First-principles data

| Crystal | Space group | System | Functional | Remark | Result | measured |
|---|---|---|---|---|---|---|
| single Na atom on freestanding pristine monolayer 1T-HfSe2 | - | - | rev-vdW-DF2 on r²SCAN+rVV10 geometries | the same calculation in r2SCAN+rVV10 missed its lab check; may not be converged | energy relative to the free atom (at the transition state for passing through) 1.95 eV | - |
| Si(100)-(2×1), with one H on each dimer atom | - | reaction Si-H* + HfCp(NMe2)3 → Si-Hf(C5H5)(NMe2)2* + HNMe2 (ligand exchange on a hydrogen-ended surface), 1.18 nm² cell | HSE06-D3(BJ)//r²SCAN+rVV10 | not checked against measurements | adsorption energy before reaction (negative if bound) -0.81 eV; reaction energy (from the separated reactants to the separated products) -0.47 eV; reaction energy (from the separated reactants to the separated products, at the best site found) -0.53 eV; reaction energy (from the separated reactants to the adsorbed products, before desorption) -0.83 eV; desorption energy of the gaseous product 0.36 eV | - |
| BH3* → BH2* + H* on Rh(111) precovered with 4.0 Cl/nm² | - | supercell area of 1.01 nm² | harmonic transition-state theory on r²SCAN+rVV10//rev-vdW-DF2 | the same calculation in rev-vdW-DF2 missed its lab check on clean surfaces' barriers; any barrier to entering the layer is left out; the slab's lower magnetic state isn't used | log10 of the reaction probability per collision from the gas (300 °C, if the layer doesn't block it) 0.0 | - |
| bare Mo(110) | - | C atom (bonded to O and Ru, and to 3 Mo of the surface; one of 3 alike) of intact adsorbed tricarbonyl(2,3-dimethylbutadiene)ruthenium, coverage 0.89 per nm² | RPBE ΔSCF on r²SCAN+rVV10 geometries | its lab check passed, but had no case like this; at best metastable, as a reacted form is lower | core-level C 1s binding energy (from the Fermi level, calibrated to one measured line) 284.77 eV | - |
| a-MoO3 with 4.1 OH/nm² (Mo native oxide model) | - | reaction Ru(EtCp)2 → C14H17Ru* + H* (by C-H scission; Ru(EtCp)2 = bis(ethylcyclopentadienyl)ruthenium), surface cell area 1.46 nm² | r²SCAN+rVV10 | one patch of a glass that a learned potential made | length of the new H-O bond in the product 1.00 Å; length of the new C-O bond in the product 1.34 Å | - |
| K at the Σ7 (321)[-111] symmetric tilt grain boundary in fcc Au | - | substituting on the most compressed Au site, one solute atom per 0.95 nm² | r2SCAN meta-GGA | this method missed its lab check | segregation energy from a substitutional site in bulk Au (negative if bound) 0.02 eV | - |
| Mo substituting for Si at the coincidence interface of tetragonal MoSi2(110) with Ti(0001) | - | one antisite atom per 0.71 nm², matched at 4:9 surface cells, rotated by 0.1°, Ti strained by 2.8% and 2.5% | RPBE | not checked against measurements; an idealized interface, with no sites tried inside the Ti; a lower, rearranged form isn't counted | segregation energy from a substitutional site in bulk MoSi2 (negative if bound) (most stable site) -2.13 eV | - |
| wurtzite GaN with Lu on 4.17% of the cation sites | - | stress-free, one quasi-random Ga46Lu2N48 cell, uniform polarization reversal through the layered hexagonal structure | DFT-LDA | the same calculation in r2SCAN+rVV10 missed its lab check; real films switch at far lower fields | intrinsic coercive field from the path's steepest slope (forward) 39.1 MV/cm; intrinsic coercive field from the path's steepest slope (backward) 39.1 MV/cm | - |
| loss of one I atom from adsorbed SiCl3I to the Co/Si-terminated CoSi(100) surface, leaving SiCl3* and I* | - | - | RPBE//rev-vdW-DF2 | the reactant is unbound in this method, so this means little | activation barrier from the adsorbed reactant 0.18 eV | - |
| an isolated pair of neutral Ge and Br atoms | - | lowest electronic state found, the interaction energy over the bare nuclei's repulsion | scalar-relativistic r²SCAN | not checked against measurements | screening function (2 Å apart) -0.000345 | - |
| the reaction NBN* → BN* + N* on Ir(211) | - | - | optB88-vdW//rev-vdW-DF2 | the same calculation in rev-vdW-DF2 missed its lab check; the barrier may be too low, as DFT didn't follow the whole path | activation barrier from the adsorbed reactant 0.59 eV | - |
| tetragonal polymorph of Hf0.5Zr0.5O2 (P42/nmc) with titanium replacing 9.38% of the host cations | - | relaxed lattice parameters and positions (zero stress), one Zr15Hf14Ti3O64 SQS, no configurational averaging | HSE06 hybrid DFT | not checked against measurements; the tetragonal cell is distorted, and is tetragonal only on average | shortest edge of the pseudocubic cell 5.048 Å; middle edge of the pseudocubic cell 5.084 Å; longest edge of the pseudocubic cell 5.237 Å | - |
| F-doped silicon oxide (SiOF) with 7 at.% F (amorphous Si36F8O68 model) | - | one HF molecule, one amorphous cell, at its Si7O7 ring bottleneck, nearest atom 2.06 Å from the center in the gas-free matrix, minimum penetrant–matrix distance H–O 1.77 Å | r²SCAN+rVV10 | not checked against measurements; the glass is a bond-switching model | barrier to permeation (highest point of the easiest path through the glass, relative to the free gas) -0.05 eV; barrier to diffusion (highest point of the easiest path through the glass, relative to the lowest site) 0.45 eV; zero-point correction to the barrier to permeation 0.07 eV | - |
| elemental ruthenium (Ru) | #194 | Cl in an interstitial position, lowest-energy site, Cl referenced to gas-phase Cl2 | PBEsol on rescaled r²SCAN geometries | not checked against measurements; the small cell strains the interstitial, raising its energy | solution energy (without zero-point energy) 6.63 eV; solution energy (with zero-point energy from r2SCAN) 6.69 eV | - |
| Ru monomer on Cu(111) with a quarter of the first-layer atoms replaced by Ag | - | - | r²SCAN+rVV10 | not checked against measurements; the added element's arrangement is assumed | hopping diffusion barrier in the easiest direction 0.520 eV; barrier for exchange with a surface atom 1.059 eV | - |
| cobalt disilicide (CoSi2) | #225 | - | RPBE on r²SCAN geometries | - | formation energy -0.41 eV per atom | formation enthalpy = -24.6 kcal/mol (298 K) |
| amorphous In-Ga-Zn oxide (In:Ga:Zn = 4:2:3) | - | 12 O atoms (those within 4 Å of the defect) at an O vacancy (charge 0; the missing O was bonded to 3 In and 1 Zn; nearest metals Zn at 1.8 Å, In at 2.1 Å, In at 2.6 Å, In at 2.7 Å and Ga at 3.1 Å) | r2SCAN meta-GGA | not checked against measurements; a learned potential made the glass | mean initial-state O 1s binding-energy shift (relative to the same atoms without the defect) 0.09 eV | - |
| a regular As-As bond near the interface of Al2O3 on As-terminated In0.5Ga0.5As(001) | - | 1.2 Å into the In0.5Ga0.5As from interface 1, the upper As-terminated (001) face of In0.5Ga0.5As against Al2O3, total charge 0, reaction: among the atoms of As-As + H2O, a step that breaks As-Al and O-H and forms As-H | r2SCAN meta-GGA | one path at one site in one model; not checked against measurements | reaction energy (final less initial state) -0.57 eV | - |
| gaseous B(allyl)Me2 | - | name: (allyl)dimethylborane | PBE0-D3(BJ)//ωB97X-D3(BJ) | not checked against measurements; the ion is at best metastable | adiabatic electron affinity -0.52 eV; anion vertical detachment energy 1.37 eV | - |
| quartz-type germanium(IV) oxide | - | Mg-for-Ge substitution | HSE06 hybrid DFT | - | zero phonon line (electron capture at charge -1) 2.98 eV; relaxation energy (electron capture at charge -1) 1.24 eV; mean phonon energy (electron capture at charge -1) 68 meV; lower bound on the Huang Rhys factor (electron capture at charge -1) 18.1; classical barrier to nonradiative capture (electron capture at charge -1) 0.61 eV; emission peak if radiative (electron capture at charge -1) 1.74 eV | - |
| fcc Al(111) roughened by a half-monolayer strip of its own atoms between two straight steps | - | terrace width of about 14.7 Å, 83 Å² surface unit cell | r2SCAN meta-GGA | not checked against measurements | fraction of reflected electrons that keep their in-plane wavevector 0.45; fraction of electrons reflected into another band 0.07 | - |
| PH3 adsorbed on bare Ta(110) | - | coverage 0.81 per nm², reacted: split into P (on Ta) and 3 × H (on Ta), 3 P-H bonds opened | r²SCAN+rVV10 | - | net Bader charge on the adsorbate's original atoms -2.84 e; work function change on adsorption -0.01 eV | - |
| amorphous La2O3 layer deposited on amorphous SiO2 | - | interface no. 1 | HISS | one small model of the interface; the same calculation in HSE06 missed its lab check | valence band offset (VBM of amorphous La2O3 less that of amorphous SiO2) 2.33 eV; conduction band offset (CBM of amorphous SiO2 less that of amorphous La2O3) 0.86 eV | - |
| interstitial H in a stack of monoclinic HfO2(010) between W(110) electrodes with 5.6 more O per nm² | - | interface 1, 1.3 Å from the electrode's surface plane, 9.4×10¹³ /cm² | DFT (PBEsol) | one site in one model; only its sign was checked against measurements | shift of the electron barrier (positive if the effective work function rises) -0.03 eV | - |
| 3C-SiC (F-43m) with N on 3.7% of the Si sites (1.8×10²¹ cm⁻³) | - | periodic array of neutral dopants, at the undoped r2SCAN lattice, site symmetry 3m, no spin-orbit coupling | LAK on r²SCAN geometries | not checked against measurements | shift on doping of the lowest level into which the conduction band edge splits (majority spin) -0.890 eV; spectral weight of the lowest level into which the conduction band edge splits (majority spin) 9 %; shift on doping of the second-lowest level into which the conduction band edge splits (majority spin) 0.178 eV; spectral weight of the second-lowest level into which the conduction band edge splits (majority spin) 86 % | - |
| Σ7 (321)[-111] symmetric tilt grain boundary in rock-salt MgO | - | - | r2SCAN meta-GGA | - | radius of the largest interstitial hole, to the nearest nucleus 2.00 Å | - |
| gas-phase reaction ReCp(CO)2(PMe3) → ReCp(CO)(PMe3) + CO | - | - | r²SCAN-D4//PBE0-D3(BJ) | not checked against measurements; a ground state's spin is unsure | bond dissociation enthalpy at 298 K 336.4 kJ/mol | - |
| the reaction SiI3N(CH3)2* → N(CH3)2* + SiI3* on Si-terminated TiSi(210) (axes b < c < a) | - | - | rev-vdW-DF2 | not checked against measurements; an adsorbate has partly split | reaction energy (each species adsorbed separately) -1.19 eV | - |
| isolated Mo atom on substrate-free 1H-WS2 single layer with a through-thickness S divacancy, one S atom missing from each face at the same lateral site | - | - | rev-vdW-DF2 on r²SCAN+rVV10 geometries | not checked against measurements; assumes that the spin changes freely | barrier to pass through the sheet from where it lands 3.18 eV | - |
| β-trisilicon tetranitride | - | pair made of H in an interstitial position and the N vacancy, charge -1, spin 1/2, on the N site with 3 Si at a mean 1.74 Å, about C1 symmetry, nucleus: Si with 4 N at 1.73 to 1.74 Å, 3.08 Å from the atom with the most spin | r²SCAN on HSE06 geometries | this charge is never the stable one; the isotropic part lacks core polarization | isotropic ²⁹Si hyperfine coupling a -51.9 MHz; axial ²⁹Si hyperfine coupling b (A∥ = a + 2b) -3.04 MHz | - |
| isolated neutral Ti–Br diatomic system | - | μ < 0 if Br is δ−, lowest-energy electronic solution found | scalar-relativistic r²SCAN | - | dipole moment (1.2 Å apart) 0.32 D; dipole moment (1.3 Å apart) -0.54 D; dipole moment (1.4 Å apart) -0.99 D; dipole moment (1.5 Å apart) -1.12 D; dipole moment (1.6 Å apart) -1.16 D; dipole moment (1.8 Å apart) -1.36 D | - |
| boron-doped amorphous silica (4 B per 15 Si, Si30B8O72 supercell) | - | reaction Si-O + HF → Si-F + H-O of one molecule with one Si-O bond, at one Si–O–B site with a 137° angle, chosen for a low-energy product, scissile bond 1.63 Å, 4 O on the attacked Si, 1 B and 1 Si on the leaving O | r²SCAN on r²SCAN+rVV10 geometries | not checked against measurements; the glass is a bond-switching model | energy of the molecule beside the bond before it reacts (relative to the free gas and the empty glass) -0.15 eV | - |